First-principles data

We ran r2SCAN on an O atom (bonded to 3 In and 1 Ga; 2.87 Å from the defect) at interstitial H (charge +1; as a hydroxyl; nearest metals In at 2.6 Å, In at 2.6 Å, In at 2.9 Å, Ga at 3.1 Å and In at 3.1 Å) in reduced-density amorphous InGaZnO4 (ρ = 5.24 g cm⁻³) (remark: not checked against measurements; a learned potential made the glass; without the cell's charged background, about 0.2 eV higher per unit of positive charge; with the core hole its sign may differ) and found that its initial-state O 1s binding-energy shift (relative to its element's mean in the defect-free film) is 0.43 eV and its initial-state O 1s binding-energy shift (relative to the same atom without the defect) is 0.02 eV.